Calculated properties

PET-MAD-S 1.6 (machine-learned potential) predicts that Na5NCl2 (space group R-3m) has a bulk modulus of 25 GPa. r²SCAN gives SrPt2Cd3 (space group P6/mmm) a bulk modulus of 85 GPa. PBEsol gives ScNa3O3 (space group Pm-3m) a bulk modulus of 99 GPa. PBEsol gives Rb4GaBr5 (space group I4) a bulk modulus of 14 GPa.